First-principles data

CoRh5 (P4/mmm) / r²SCAN / nearest neighbours (Co–Rh) 2.58 Å / nearest neighbours (Rh–Rh) 2.68 Å
trigonal Rb3SrMg2F9 (No. 164) / r²SCAN / nearest neighbours (Mg–F) 1.98 Å / nearest neighbours (Sr–F) 2.36 Å / nearest neighbours (Rb–F) 2.96 Å
Cs2CaCrI6 (C2/m) / r²SCAN+U+rVV10 / nearest neighbours (Cr–I) 2.80 Å / nearest neighbours (Ca–I) 3.07 Å / nearest neighbours (Cs–I) 3.93 Å
tetragonal silicon diselenide (No. 115) / r²SCAN+rVV10 / nearest neighbours (Si–Se) 2.30 Å
monoclinic SrAgScSe3 (No. 11) / r²SCAN / nearest neighbours (Ag–Se) 2.60 Å / nearest neighbours (Sc–Se) 2.73 Å / nearest neighbours (Sr–Se) 3.11 Å
rhombohedral K4Ac3PuO8 (No. 166) / r²SCAN+U / nearest neighbours (Pu–O) 2.44 Å / nearest neighbours (Ac–O) 2.52 Å / nearest neighbours (K–O) 2.88 Å
orthorhombic CsPtUTe3 (No. 63) / r²SCAN+rVV10 / nearest neighbours (Pt–Te) 2.64 Å / nearest neighbours (U–Te) 3.00 Å / nearest neighbours (Cs–Te) 3.75 Å
Ti2Mn4Ga3 (C2/m) / r²SCAN / nearest neighbours (Mn–Ga) 2.65 Å / nearest neighbours (Ti–Mn) 2.70 Å
Rb2MgNiF6 (P4/mmm) / r²SCAN+U / nearest neighbours (Mg–F) 2.02 Å / nearest neighbours (Ni–F) 2.04 Å / nearest neighbours (Rb–F) 2.87 Å
tetragonal Pd5Ag4 (No. 139) / r²SCAN / nearest neighbours (Pd–Pd) 2.75 Å / nearest neighbours (Pd–Ag) 2.81 Å
Rh2PtCu (I-4m2) / r²SCAN / nearest neighbours (Rh–Cu) 2.68 Å / nearest neighbours (Rh–Pt) 2.68 Å / nearest neighbours (Rh–Rh) 2.68 Å
tetragonal SrCuNb2O6F (No. 119) / r²SCAN / nearest neighbours (Nb–O) 1.80 Å / nearest neighbours (Cu–O) 2.05 Å / nearest neighbours (Nb–F) 2.44 Å / nearest neighbours (Sr–O) 2.67 Å